SevenNet-l3i5 (machine-learned potential) run on trigonal Al3RhNi (P3m1, trigonal) finished: lowest zone-center optical phonon frequency (negative if imaginary) = 173.8 cm^-1
DFT (PBEsol) run on orthorhombic ReW (Cmmm, orthorhombic), +2% (100) biaxial strain, out-of-plane dimension fixed (remark: doubtful: differences from other cells or methods may come from unequal k-meshes, smearings or other settings) finished: lowest zone-center optical phonon frequency (negative if imaginary) = 88.28 cm^-1
PET-MAD-S 1.6 (machine-learned potential) run on tetragonal CrTiNa2O6 (P4/mmm, tetragonal) finished: lowest zone-center optical phonon frequency (negative if imaginary) = -460.4 cm^-1
PET-OMat-S (machine-learned potential) run on orthorhombic Pd2CuMn (Pmmm, orthorhombic) (remark: not the ground state) finished: lowest zone-center optical phonon frequency (negative if imaginary) = 113.5 cm^-1